GePtTa (Pnma), H(i) by DFT-r2SCAN => H–host binding energy for a single guest atom -0.47 eV, change in cell volume induced by one extra hydrogen atom 5.0 Å^3, H-induced change in net cell magnetic moment (one atom added) 0.00 μB
CrSi4V (P6_422), H(i) by DFT-r2SCAN => H–host binding energy for a single guest atom -1.12 eV, change in cell volume induced by one extra hydrogen atom 2.4 Å^3, H-induced change in net cell magnetic moment (one atom added) -1.01 μB
AcAl4 (I4/mmm), H(i) by DFT-r2SCAN => H–host binding energy for a single guest atom -0.42 eV, change in cell volume induced by one extra hydrogen atom 4.3 Å^3, H-induced change in net cell magnetic moment (one atom added) 0.00 μB
Al2CuNi (Fm-3m), H(i) by DFT-r2SCAN => H–host binding energy for a single guest atom -1.10 eV, change in cell volume induced by one extra hydrogen atom 3.3 Å^3, H-induced change in net cell magnetic moment (one atom added) 0.00 μB
LuCoSi3 (I4mm), interstitial H by DFT-r2SCAN => H–host binding energy for a single guest atom -0.75 eV, change in cell volume induced by one extra hydrogen atom 2.8 Å^3, H-induced change in net cell magnetic moment (one atom added) 0.00 μB
LiAlO2 (Fd-3m), interstitial H by DFT-r2SCAN => H–host binding energy for a single guest atom -3.77 eV, change in cell volume induced by one extra hydrogen atom 5.5 Å^3, H-induced change in net cell magnetic moment (one atom added) 1 μB
Pd8Zr (I4/mmm), H(i) by DFT-r2SCAN => H–host binding energy for a single guest atom 0.12 eV, change in cell volume induced by one extra hydrogen atom 2.4 Å^3, H-induced change in net cell magnetic moment (one atom added) 0.00 μB
Pr2Pt2Y (R-3), H(i) by DFT-r2SCAN (remark: 4f moments left out) => H–host binding energy for a single guest atom 0.97 eV, change in cell volume induced by one extra hydrogen atom -1.9 Å^3, H-induced change in net cell magnetic moment (one atom added) 0.00 μB
Al4TbTh (P6/mmm), H(i) by DFT-r2SCAN (remark: 4f moments left out) => H–host binding energy for a single guest atom 0.16 eV, change in cell volume induced by one extra hydrogen atom -1.3 Å^3, H-induced change in net cell magnetic moment (one atom added) 0.00 μB
B6Ta2Ti (P6/mmm), H(i) by DFT-r2SCAN => H–host binding energy for a single guest atom -2.43 eV, change in cell volume induced by one extra hydrogen atom 2.6 Å^3, H-induced change in net cell magnetic moment (one atom added) 0.00 μB